Q: What does MACE-MPA-0+D3(BJ) (machine-learned potential) give for the (110) BeHgS<sub>2</sub> surface [I-42d, #122] (5.8-Å-thick slab)?
A: The surface energy is 0.63 J/m2.

Q: What does SevenNet-0 (machine-learned potential) give for the (10-10) W<sub>2</sub>Fe<sub>3</sub>P surface [P6<sub>3</sub>/mmc, #194] (8.2-Å-thick slab)?
A: The surface energy is 2.52 J/m2.

Q: What does HISS give for the (100) NbRh<sub>2</sub>Zn surface [I4/mmm, #139] (8.1-Å-thick slab) (remark: doubtful: it includes the strain energy of another functional's geometry)?
A: The surface energy is 2.63 J/m2.

Q: What does optB86b-vdW give for the (010) strontium zirconate surface [C2/c, #15] (10.0-Å-thick slab) (remark: doubtful: it includes the strain energy of another functional's geometry)?
A: The surface energy is 1.32 J/m2.

Task: estimate the optB88-vdW result for the (100) IrPt<sub>8</sub> surface [I4/mmm, #139] (8.3-Å-thick slab).
Answer: surface energy 2.28 J/m2

Task: estimate the hybrid DFT (HSE06) result for the (11-20) lanthanum scandate surface [P-6m2, #187] (8.9-Å-thick slab).
Answer: surface energy 1.76 J/m2

Task: estimate the r²SCAN+SOC result for the (11-20) surface of Hf4AuSnN2 [P-6m2] (8.1 Å film) (remark: doubtful: it includes the strain energy of another functional's geometry).
Answer: surface energy 1.76 J/m2

Q: What does DFT (r2SCAN) give for the (100) Ca<sub>2</sub>Ir<sub>2</sub>Ni surface [Immm, #71] (10.8-Å-thick slab)?
A: The surface energy is 1.46 J/m2.